1. BaPd<sub>2</sub>Al<sub>5</sub> in Immm, (010) surface, film thickness 14.6 Å: BEEF-vdW work function φ 3.60 eV
2. FeGaGe in Fddd, (010) surface, film thickness 6.4 Å: HSE06 (remark: doubtful: it includes the strain energy of another functional's geometry) surface formation energy 0.81 J/m^2
3. half-Heusler LiMgN, (110) surface, film thickness 7.0 Å: sX-LDA (remark: doubtful: it includes the strain energy of another functional's geometry) surface formation energy 1.64 J/m^2
4. BaBiO<sub>3</sub> in P-1, Te-for-Bi substitution (site 2 of 2), sublattice concentration 1/6: r2SCAN N(E) within ~0.4 eV of E<sub>F</sub> 0.092 states/eV per atom
5. MgCd<sub>2</sub>S<sub>3</sub> in Immm: HSE06 volume 19.4 Å³ per atom
6. Hf<sub>2</sub>Ta<sub>2</sub>Se<sub>7</sub>Te in Pm, neutral Se vacancy defect (site 3 of 7), vs. pure elements, 24 atoms/cell: HSE06+D3(BJ) (remark: doubtful: it includes the strain energy of another functional's geometry) E<sub>f</sub> 2.42 eV
7. RuIr<sub>5</sub> in P4/mmm, (110) surface, film thickness 3.8 Å: r2SCAN mean nearest-neighbour (NN) spacing 2.559 Å, slab thickness d between the centres of the outermost atoms 1.752 Å, shortest nearest-neighbor distance 2.535 Å
8. AlNbO<sub>4</sub> in C2/c, (010) surface, film thickness 5.0 Å: r2SCAN ionization energy 7.08 eV
9. RbEuS2 in R-3m, (11-20) surface, 4.1 Å film: HISS calculated bandgap energy 2.29 eV
10. Ta<sub>11</sub>W in Cmmm, (010) surface, film thickness 6.9 Å: HISS work function φ 5.02 eV
11. Mg<sub>5</sub>AgSn<sub>4</sub> in P4/mmm, (110) surface, film thickness 7.0 Å: PBEsol calculated bandgap energy 0.00 eV
12. SrRhCoAs<sub>2</sub> in I-4m2: HSE06 N(E) within ~0.2 eV of E<sub>F</sub> 0.309 states/eV per atom
13. SrIrNiSb<sub>2</sub> in P4/nmm, (100) surface, film thickness 6.8 Å: HSE06 (remark: doubtful: it includes the strain energy of another functional's geometry) surface formation energy 0.90 J/m^2
14. Sc<sub>5</sub>Pd<sub>4</sub>Si<sub>6</sub> in C2/m: r2SCAN lattice constant a 13.79 Å, cell parameter along the b axis 9.465 Å, unit-cell parameter c 3.984 Å
15. Ni<sub>3</sub>Ag<sub>3</sub>Sn<sub>2</sub> in R-3m, (11-20) surface, film thickness 10.9 Å: r2SCAN mean nearest-neighbour (NN) spacing 2.589 Å, slab thickness d between the centres of the outermost atoms 9.024 Å, shortest nearest-neighbor distance 2.469 Å
16. Ti<sub>6</sub>MoCo<sub>5</sub> in Immm, (001) surface, film thickness 6.3 Å: r2SCAN (remark: doubtful) magnetic moment per atom 0.11 Bohr magnetons per atom
17. MgMnAu2 in P4/mmm, (110) surface, 4.5 Å film: HSE06 (remark: doubtful: it includes the strain energy of another functional's geometry) surface formation energy 0.91 J/m^2
18. Ba<sub>4</sub>SrAu<sub>2</sub>O<sub>8</sub> in I4/mmm: PBEsol (remark: doubtful: the cell and its end members may not have kept one structure) mixing energy relative to Ba<sub>5</sub>Au<sub>2</sub>O<sub>8</sub> and Sr<sub>5</sub>Au<sub>2</sub>O<sub>8</sub> in the I4/mmm structure 35.51 meV/atom
19. Cd5S2Se3 in C2, neutral S-on-Se antisite (site 2 of 2), 40-atom cell, from the pure elements: HSE06 E<sub>f</sub> -0.02 eV
20. Ti<sub>3</sub>Cu<sub>4</sub>Ge<sub>2</sub> in P-62m, (10-10) surface, film thickness 15.9 Å: HISS calculated bandgap energy 0.00 eV
21. Hf<sub>6</sub>Fe<sub>5</sub>Ni in Immm, (001) surface, film thickness 19.8 Å: r2SCAN surface formation energy 2.45 J/m^2
22. Ba<sub>3</sub>LaO<sub>4</sub> in P-1, S-for-O substitution (next to 4 Ba and 2 La), sublattice concentration 1/16: PBEsol N(E) within ~0.4 eV of E<sub>F</sub> 0.239 states/eV per atom
23. MnS<sub>5</sub>F in P1: r2SCAN+rVV10 (remark: doubtful: this method may have relaxed the cell to another structure than the given one) magnetic moment per atom 0.68 Bohr magnetons per atom
24. WRu<sub>5</sub>Al<sub>4</sub> in P4/mmm, (101) surface, film thickness 11.7 Å: HSE06 (remark: doubtful) work function φ 3.92 eV
25. Ta<sub>7</sub>V<sub>6</sub> in R-3m: r2SCAN calculated bandgap energy 0.00 eV
26. Hf<sub>3</sub>ZrMo<sub>2</sub>Si<sub>4</sub> in Amm2: r2SCAN transverse acoustic velocity v<sub>T</sub> in polycrystalline form 3.548 km s⁻¹, θ<sub>D</sub> from the mean sound velocity 457.7 K
27. Hf<sub>2</sub>CN in P4/nmm: mBEEF N(E) within ~0.2 eV of E<sub>F</sub> 0.180 states/eV per atom
28. MgRh<sub>2</sub>Si in Cmcm, (001) surface, film thickness 7.0 Å: HISS N(E) within ~0.2 eV of E<sub>F</sub> 0.319 states/eV per atom
29. AgCd<sub>2</sub>GaO<sub>4</sub> in I-42m, (100) surface, film thickness 12.8 Å: r2SCAN+D3(BJ) ionization energy 6.76 eV
30. Mn<sub>2</sub>CoSn in F-43m, (110) surface, film thickness 8.4 Å: HSE06 N(E) within ~0.2 eV of E<sub>F</sub> 0.299 states/eV per atom, spin polarization near E<sub>F</sub> -14.25 %, largest local spin magnetic moment μ<sub>spin</sub> 4.178 Bohr magnetons
31. Sc<sub>7</sub>Rh<sub>2</sub>Se<sub>2</sub> in Imm2, (010) surface, film thickness 7.0 Å: r2SCAN mean nearest-neighbour (NN) spacing 2.603 Å, slab thickness d between the centres of the outermost atoms 5.445 Å, shortest nearest-neighbor distance 2.495 Å
32. YZr<sub>5</sub>Zn<sub>6</sub> in Immm: PET-MAD-S 1.6 (machine-learned potential) bulk modulus B<sub>0</sub> 94 GPa